First-principles data

Task: estimate the PBEsol result for the band of the Hf-O stretch of O bonded to Hf and Si (mixed with the Si-O stretch of O bonded to Hf and Si; one mode per cell) at the reacting site after the step Hf-O-H* + SiMe3(NMe2) → Hf-O-SiMe3* + HNMe2 (earlier: HfCl4 binds at O-H and loses Cl as HCl, then H2O replaces the grafted group's Cl with OH, releasing HCl (three times)) on α-cristobalite SiO2(101) with 4.9 single silanols per nm² (1.6 nm² cell) (remark: another conformer than in r2SCAN+rVV10; the product may have lower forms).
Answer: average bond length for the stretching mode 1.913 angstrom

Q: What does rev-vdW-DF2 on r2SCAN+rVV10 geometries give for the reaction Si-N + H2S → Si-SH + H-N of one molecule with one Si-N bond in amorphous SiOCN (hydrogen content 11 at.%, cell composition Si40O40N18C10H14) (lowest identified by screening such bonds) (remark: barely checked against measurements; the glass is a bond-switching model; probably about 0.2 eV too low, to judge by coupled cluster on molecules; the attacked bond doesn't fully break)?
A: The transition state energy E_TS (referenced to the free gas and pristine glass) is 0.13 eV.

Q: What does rev-vdW-DF2 + harmonic transition-state theory give for S diffusion into the Si-terminated Mo3Si(110) surface (1.5 S/nm², most stable site at depth ≤ 2.15 Å → most stable site at 2.15–4.3 Å depth) (remark: not checked against measurements; a host atom moved far off its site; metastable, as a structure with a displaced host atom lies lower)?
A: The log₁₀(k/s⁻¹) at 200 °C is -14.6, the log₁₀(k/s⁻¹) at 300 °C is -9.9 and the log₁₀(k/s⁻¹) at 400 °C is -6.6.

Task: estimate the DD-r2SCAN result for the Ge–Li complex (Ge_Ga–Li_Ga) in wurtzite gallium nitride (P6_3mc, hexagonal) (total magnetization (μB): 2 for q = +1, 1 for q = 0) (remark: the carrier changes its orbital on the way; from an extrapolated curve; such barriers missed their lab check, and real ones can be far lower).
Answer: E_b,n (classical, CC diagram, q = +1 before capture) 1.66 eV, Marcus barrier height for electron trapping at the defect with charge +1 2.23 eV, height of the crossing point above the initial-state minimum in the configuration coordinate diagram, hole capture at q = 0 0.00 eV and ΔE_b for h⁺ capture (Marcus), initial charge state 0 0.01 eV

Q: What does TASK on r2SCAN geometries give for Ga-site-doped GaSb (F-43m) with 2.7×10²⁰ Cd atoms per cm³ (1.56% of that sublattice) (ordered neutral dopants, r2SCAN+rVV10 lattice parameters of the pristine host, spin-orbit coupling neglected) (remark: not checked against measurements)?
A: The CBM-referenced L-valley energy of the dopant-free host is 0.217 eV, the L-valley energy shift with respect to the CB edge due to doping is -0.002 eV, the conduction valley offset ΔE_Δ from the band edge at k/k_X = 0.81 in the undoped crystal is 0.670 eV and the change in E_valley − E_c on doping for the conduction valley at k = 0.81 ΓX is -0.001 eV.

Task: estimate the RPBE//rev-vdW-DF2 result for the elementary step cyclo[C(CH3)CCCHCH(O)]* + O* -> cyclo[C(CH2)CCCHCH(O)]* + OH* on the Ir(100) surface (remark: not checked against measurements).
Answer: energy of reaction with all species adsorbed separately -0.02 eV

Task: estimate the transition-state theory with Eckart tunneling on PBE0-D3(BJ)//ωB97X-D3(BJ) (ωB97X-V for some structures) result for the homogeneous gas reaction in which MoF5 and SiH2Cl2 swap ligands to yield MoHF4 and SiHCl2F (remark: not checked against measurements).
Answer: common logarithm of the high-pressure limiting rate coefficient in cm³ molecule⁻¹ s⁻¹ at 100 °C -20.5, common logarithm of the high-pressure limiting rate coefficient in cm³ molecule⁻¹ s⁻¹ at 200 °C -19.4, common logarithm of the high-pressure limiting rate coefficient in cm³ molecule⁻¹ s⁻¹ at 300 °C -18.7 and common logarithm of the high-pressure limiting rate coefficient in cm³ molecule⁻¹ s⁻¹ at 400 °C -18.1

Q: What does r2SCAN on r2SCAN+rVV10 geometries give for an N atom (bonded to 2 C and Zr, and to W of the surface; one of 3 alike) of intact adsorbed Zr(NMe2)4 on pristine W(110) (surface coverage 0.88 nm⁻²) (remark: at best metastable, as a reacted form is lower)?
A: The initial-state Bader charge of N (no core hole) is -1.29 e, the QTAIM charge of N in the presence of the core hole, including the hole's charge is -1.23 e, the extra electrons in the adsorbate's Bader volumes with the core hole relative to the ground state (overestimate of charge transfer) is 0.61 and the highest minus lowest initial-state N 1s core-level shift (CLS) among like atoms is 0.19 eV.

Q: What does DD-r2SCAN give for interstitial W in monoclinic HfO2 (P21/c) (in its lowest form at each charge) (remark: the spin is unsure; not checked against measurements)?
A: The (0/+1) level relative to the valence band maximum is 5.02 eV, the dε(+1/0)/dP, referenced to the VBM is -26 meV/GPa and the pressure dependence of the (+1/0) level depth below E_C, d(E_C − E_T)/dP is 34 meV/GPa.

Q: What does DD-PBE0 on HSE06 geometries give for the F–Hf complex (F_O–Hf_Ge) in α-quartz germanium dioxide (P3_121, trigonal) (charge 0, spin 1/2, about C1 symmetry, nucleus: Ge with 3 O at 1.75 to 1.77 Å, with the most spin) (remark: this charge is never the stable one)?
A: The net spin within the atom's Voronoi cell is 0.479 electrons.

Q: What does ωB97M-V/SMD//B3LYP-D4 with no outer waters give for the solution equilibrium [Ga(H2O)6]^3+ + C9H6NO^- <=> [Ga(C9H6NO)(H2O)4]^2+ + 2 H2O with water as the solvent (ligand, in any protonation state: 8-hydroxyquinolinate) (remark: this method missed its lab check; the method's mean absolute error on like measurements is 9.3 log units)?
A: The log K for binding at 25 °C is 27.5 and the standard Gibbs free energy of reaction at 25 °C is -157.2 kJ mol⁻¹.

Task: estimate the r2SCAN+rVV10 result for tetragonal ZrO2 in P42/nmc with non-compensating O vacancies at 1.56% of the O sites (clamping: polar-phase (001) plane at +2% biaxial strain, orientation: lowest in energy for this phase, cell: Zr32O63) (remark: this method missed its lab check; the tetragonal cell is distorted, and is tetragonal only on average).
Answer: total energy difference with respect to the Pca2_1 ferroelectric film -12.7 meV per formula unit

Task: estimate the r2SCAN+rVV10 result for the reaction BH2* → BH* + H* (decomposition of an adsorbed fragment; the group's H moves to a surface C atom that is bonded to its site) at two bonded surface atoms (C-BH2 and bare C) on otherwise H-covered diamond(110) (simulation box cross-sectional area: 1.07 nm2) (remark: other bonds change too; the surface rearranged as it relaxed; charges from the smooth valence density).
Answer: Bader atomic charge on the reacting C centre at the saddle point -0.14 e, Bader atomic charge on the reacting B centre at the saddle point 1.48 e and Bader atomic charge on the reacting H centre at the saddle point -0.33 e

Task: estimate the r²SCAN result for substitutional Ga on the As site at the Ga core of the full 60° dislocation in cubic gallium arsenide (F-43m, cubic) (Burgers vector 1/2⟨110⟩, line along ⟨110⟩, glide plane (111), core structure: glide set, with a 5/7 ring and a single period, one defect per 16.0 Å of line).
Answer: shortest interatomic distance from Ga in the bulk crystal (charge state -1) 2.38 angstrom, q_Löwdin(Ga), bulk, defect charge -1 -0.25 e and Hirshfeld moment on the Ga atom in the bulk crystal (q = -1) 0.20 Bohr magnetons

Task: estimate the PBEsol result for antipolar orthorhombic (Pbca) ZrO2 with La on 12.5% of the cation sites and compensating vacancies on 3.12% of the O sites (clamped to the polar phase's (001) plane at +2% biaxial strain, in its own lowest orientation, one quasi-random Zr28La4O62 cell) (remark: not checked against measurements).
Answer: smallest of the three pseudocubic lattice parameters 5.057 angstrom, b_pc (a_pc ≤ b_pc ≤ c_pc) 5.230 angstrom and longest pseudocubic axis 5.362 angstrom

Q: What does r²SCAN give for magnesium at the Σ5 [001](210) symmetrical tilt grain boundary in fcc aluminum (replacing Al, 2.8 solute atoms per nm²)?
A: The minimum Mg-Al distance is 3.00 angstrom and the Δδ_n (normal expansion, relative to clean GB) is 0.19 angstrom.

Q: What does HISS give for oxygen at an interstitial site near the junction of monoclinic-phase HfO2(001) and amorphous SiO2 (2.2 Å into the monoclinic HfO2 from interface 1, bonded to 2 Hf + 1 O at charge +2, bonded to 2 Hf + 1 Si at charge -2) (remark: one site in one model; not converged with the cell's size; its depth differs with its charge; the same calculation in HSE06 missed its lab check)?
A: The E_t − E_V (+2/+1, m-HfO2) is 1.60 eV.

Task: estimate the RPBE//rev-vdW-DF2 result for CH3OH adsorbed on Ru(0001) precovered with 2.5 acac per nm² (1.59 nm² cell, acac: acetylacetonate) (remark: the same calculation in rev-vdW-DF2 missed its lab check on clean surfaces).
Answer: ΔE_ads (negative for stable adsorption) 0.50 eV

Task: estimate the PBEsol on HSE06 geometries result for the Ag–Li complex (Ag_Zn–Li_Zn) in wurtzite zinc oxide (P6_3mc, hexagonal) (charge -1, spin 1/2, about Cs symmetry, nucleus: O with 3 Zn at 1.94 to 1.95 Å and 1 Ag at 2.31 Å, 2.31 Å from the atom with the most spin, mean of 2 alike) (remark: the sign means little, as η is near 1).
Answer: oxygen-17 quadrupole coupling constant (QCC) 1.10 MHz

Task: estimate the r2SCAN ΔSCF result for the Cl–Si complex (Cl_C–Si_C) in 4H-silicon carbide (4H polytype, charge +1, on the C site with 4 Si at 1.88 to 1.90 Å and the C site with 4 Si at 1.89 Å, atom: Si with 4 Si at 2.13 to 2.17 Å, part of the defect) (remark: such values missed their lab check; the frozen core may make Si's shifts 10 to 20% too large).
Answer: Si 2p XPS chemical shift vs. the mean of all silicon sites in the defect-free crystal -2.49 eV, initial-state Si 2p binding-energy shift with respect to the Si site average in the pristine crystal -2.19 eV and screening contribution to the Si 2p binding-energy shift vs. the silicon site average in the pristine crystal -0.30 eV

Q: What does PBEsol give for Cr diffusing interstitially in fluorite calcium fluoride (path: the lowest for long-range travel, charge +3) (remark: the supercell may bias an open shell's anisotropy; not checked against measurements)?
A: The minimum eigenvalue of ΔP_ij = P_ij(saddle) − ⟨P_ij(ground state)⟩, averaged over orientations, P being the elastic dipole tensor (positive for expansion) is -1.9 eV, the intermediate principal value of the saddle-point elastic dipole tensor relative to the orientation-averaged ground state (positive = expansive) is 2.0 eV and the largest principal value of the saddle-point elastic dipole tensor relative to the orientationally averaged ground-state dipole tensor (positive for lattice expansion) is 10.1 eV.

Q: What does HSE06-D3(BJ)//r2SCAN+rVV10 give for the etch step H(g) → H (on the site's neighbour Si), with none of the surface's bonds parted (the first reaction of H• near the Si-Si back bond of (*Si)2SiCl2; once the site has reacted with 1 Cl2) on Cl/Si0.5Ge0.5(100)-(2×1) at a coverage of one Cl on each dimer atom (near the site: one Si that starts bonded to Si at 2.33, Si at 2.35, Si at 2.35 and Ge at 2.41 Å, 1.22 nm² cell) (remark: includes the strain of a crowded layer; its k-points omit Γ, so the gap may be too wide; one random arrangement of the alloy)?
A: The calculated initial thin-slab band gap including surface states is 1.84 eV, the position of the slab's highest filled level prior to reaction, with the vacuum level set to zero is -6.56 eV, the vacuum-referenced lowest unoccupied eigenvalue of the slab prior to the step is -4.72 eV and the calculated band gap of the thin slab with adsorbed products, including surface states is 0.83 eV.

Task: estimate the r2SCAN-D4//ωB97X-D3(BJ) result for a reaction intermediate along the gas-phase insertion pathway from SiHCl3 and GeH2 to GeH3SiCl3 (multiplicity 1, old and new bonds coexisting, off-pathway) (remark: not checked against measurements).
Answer: 298 K enthalpy referenced to the isolated reactants -66.8 kJ mol⁻¹

Task: estimate the HSE06 on r2SCAN geometries result for a Ga atom (neighbours O at 1.90, 1.91, 1.95, 1.96 and 1.98 Å; nearest metal Ga at 2.81 Å; 2.91 Å from the defect) at an O vacancy holding one H (charge 0; as H on metal; the missing O was bonded to 3 Ga; nearest metals Ga at 1.5 Å, Ga at 2.9 Å, Ga at 3.1 Å, Ga at 3.2 Å and Ga at 3.3 Å) in amorphous Ga-Zn oxide (Ga:Zn = 5:1) (remark: not checked against measurements; a learned potential made the glass; this method's Ga and In couplings were 30 to 70% too small in two measured radicals; the isotropic part lacks core polarization; this form is never the stable one in HSE06).
Answer: isotropic hyperfine coupling a_iso of gallium-69 85.0 MHz, smallest-magnitude principal value of the ⁶⁹Ga hyperfine tensor 82.0 MHz, intermediate-magnitude ⁶⁹Ga A-tensor principal component 82.0 MHz and largest-magnitude principal value of the ⁶⁹Ga hyperfine tensor 93.0 MHz